DFT results

Task: estimate the DD-PBE0 on HSE06 geometries result for Al on Sn's site next to Ga on Sn's site in rutile SnO2 in P42/mnm (charge -1, spin 1/2, about Cs symmetry, nucleus: Sn with 6 O at 2.06 to 2.09 Å, 4.75 Å from the atom with the most spin) (remark: the isotropic part lacks core polarization).
Answer: isotropic component of the tin-119 hyperfine tensor 15.5 MHz and anisotropic ¹¹⁹Sn hyperfine coupling constant b (A∥ = a + 2b) 0.48 MHz

Task: estimate the r2SCAN ΔSCF on r2SCAN+rVV10 geometries result for a surface O atom (bonded to 3 La; 1.0 Å below the adsorbate-free surface's top heavy atom) beside the adsorbed product of the step O-H* + ZnEt2 → O-ZnEt* + C2H6 on hydroxylated hexagonal La2O3(0001) with a surface OH concentration of 10.0 × 10¹⁴ cm⁻² (surface coverage 0.83 nm⁻²) (remark: its lab check passed, but had no case like this; one of several forms of this termination; the surface is metastable, as it has a lower form; the substrate's O line converged slowly; the product may have lower forms).
Answer: initial-state O 1s chemical shift referenced to the substrate signal -0.33 eV

Task: estimate the r2SCAN on r2SCAN+rVV10 geometries result for an N atom (bonded to 2 C and Zr; accepting an H bond from O; one of 4 alike) of intact adsorbed Zr(NMe2)4 on 4H-SiC(0001) with each outermost Si capped by one OH (surface coverage 1.02 nm⁻²) (remark: an idealized termination; at best metastable, as a reacted form is lower).
Answer: N Bader charge (ground state) -1.27 e, Bader atomic charge q(N) in the core-hole final state, hole charge counted -1.20 e, Bader electrons gained by the adsorbate upon core-hole creation (overestimates the charge transfer) 0.13 and initial-state ΔBE(N 1s) range across like atoms (max − min) 0.44 eV

Task: estimate the r2SCAN ΔSCF on r2SCAN+rVV10 geometries result for a C atom (in C5HF6O2, which has no bond to the surface; bonded to H and 2 C) of reacted hexafluoroacetylacetone (enol) (split into C5HF6O2 (with no bond to the surface) and H (on O)) on OH/H2O-terminated GaN(0001) (3:1, one adsorbate on each top Ga atom) (surface coverage 0.95 nm⁻²) (remark: its lab check passed, but had no case like this; the slab has an unscreened polarization field; the surface is metastable, as it has a lower form; the slab's own field lowers the top's lines by roughly 0.2 eV against the substrate's; other products may be lower).
Answer: C 1s binding energy (referenced to the vacuum level of the adsorbate-free surface, calibrated to one measured line) 289.45 eV

Q: What does HSE06 on r2SCAN geometries give for a Zn atom (bonded to 4 O; 3.73 Å from the defect) at interstitial H (charge -1; as a hydroxyl; nearest metals Ga at 2.4 Å, Zn at 2.6 Å, Zn at 2.7 Å, Zn at 2.8 Å and Zn at 2.8 Å) in non-crystalline Ga-Zn oxide of metal composition Ga:Zn = 1:5 (remark: such values missed their lab check; a learned potential made the glass; metals trap two of the electrons, and in HSE06 such forms are almost never as stable as charge +1; includes a lasting rearrangement of the glass)?
A: The C_Q(⁶⁷Zn) is -16.0 MHz.

Task: estimate the HSE06 result for Pd on Hf's site in monoclinic HfO2 in P21/c (charge +2, spin 1, about C1 symmetry, nucleus: Hf with 7 O at 2.02 to 2.29 Å, 2.29 Å from the atom with the most spin) (remark: hardly checked against measurements for such a metal; the isotropic part lacks core polarization).
Answer: ¹⁷⁷Hf principal hyperfine coupling constant (smallest in magnitude) -13.2 MHz, principal component of A(¹⁷⁷Hf) with the second-largest magnitude -14.1 MHz and ¹⁷⁷Hf principal hyperfine coupling constant (largest in magnitude) -15.0 MHz

Task: estimate the rev-vdW-DF2//r2SCAN+rVV10 result for the reaction Sn(OH)* + F* + H2O(g) → Sn(OH)2* + HF(g) at a top Sn atom (originally bonded to 6 F) on SnF4(001) surface (surface area of 1.65 nm² per cell) (remark: not checked against measurements).
Answer: reaction energy of ligand uptake -0.06 eV

Task: estimate the harmonic transition-state theory on optB88-vdW//rev-vdW-DF2 result for the reaction Ru(acac)(CO)2* → Ru(CO)2* + acac* on Al/Ru-terminated RuAl(110) (acac: acetylacetonate) (remark: the same calculation in rev-vdW-DF2 missed its lab check on barriers; DFT didn't follow the whole path).
Answer: 200 °C forward rate constant, log10(k/s⁻¹) 3.1, 300 °C forward rate constant, log10(k/s⁻¹) 4.7, 400 °C forward rate constant, log10(k/s⁻¹) 5.9 and log10 of the reverse rate coefficient in s⁻¹ per surface site at 300 °C, for unit coverages of the reacting species 4.7